Calculated properties

- Ca3YZn4 (space group P4/mmm), (111) surface: r²SCAN surface energy 0.90 J/m2
- Ba₂In₂O₅ (space group Ima2): r²SCAN density-of-states mass of the electrons 0.28 mₑ, density-of-states mass of the holes 1.85 mₑ, electrons' least distance to the next band, among the states near their edge 2.38 eV, electron mass in the lightest direction 0.26 mₑ, electron mass in the heaviest direction 0.31 mₑ, distance from the electrons' edge to the other spin's 0.00 eV
- cubic Mg₂Si, temperature: 300: Boltzmann equation in the hybrid HSE06 mean lattice thermal conductivity at 300 K by the Boltzmann equation in HSE06 11.63 W/(m K), lattice thermal conductivity in its worst direction at 300 K by the Boltzmann equation in HSE06 11.63 W/(m K), ratio of the best direction's lattice thermal conductivity to the worst's at 300 K by the Boltzmann equation in HSE06 1.00, mean width of the phonons, as a share of their frequency, at 300 K by the Boltzmann equation in HSE06 1.54 %, share of the lattice thermal conductivity that is tunnelling between modes at 300 K by the Boltzmann equation in HSE06 1.22 %; vs experiment: thermal conductivity = 7.9 W/(m K) (298 K, lattice part)
- BeSiSb₂(213) slab (space group I-42d): r²SCAN (remark: may be polar) surface energy 0.94 J/m2
- Sc₂Hf₃N₄ (space group P-3m1): the bands' velocities (r²SCAN, with PBEsol's spin-orbit correction) plasma energy in r2SCAN 3.02 eV
- Cu₂BeSiTe₄ (space group I-4), temperature: 300: Boltzmann equation in r²SCAN+rVV10 mean lattice thermal conductivity at 300 K by the Boltzmann equation in r2SCAN 12.59 W/(m K), lattice thermal conductivity in its worst direction at 300 K by the Boltzmann equation in r2SCAN 12.20 W/(m K), ratio of the best direction's lattice thermal conductivity to the worst's at 300 K by the Boltzmann equation in r2SCAN 1.05, mean width of the phonons, as a share of their frequency, at 300 K by the Boltzmann equation in r2SCAN 0.90 %, share of the lattice thermal conductivity that is tunnelling between modes at 300 K by the Boltzmann equation in r2SCAN 0.00 %
- Cr₃MnAl₂ (space group P4/mmm): r²SCAN net magnetic moment 0.96 μB/atom
- β-Li₃PO₄: r²SCAN+rVV10 bulk modulus 80 GPa
- Ba₂ZnO₃ (space group C2/c): a photodiode's simulation (drift-diffusion, with HSE06's gap and AMSET on r²SCAN's bands) photodiode bandwidth 3.48 GHz, bandwidth-efficiency product 3.48 GHz, saturation current density 449.4 A/cm², quantum efficiency at 193 nm 100 %
- CuGeO₃ (space group P2₁/c): HSE06, on the structure from r²SCAN+U, of the electrons alone, at long wavelengths birefringence 0.104, refractive index 2.026
- Ti₃GeO₈ (space group C222): HSE calculated band gap 4.05 eV
- BiInO₂ (space group P6₃/mmc): HSE06, with a core hole and no reference mean O 1s binding energy with a core hole in HSE06 529.11 eV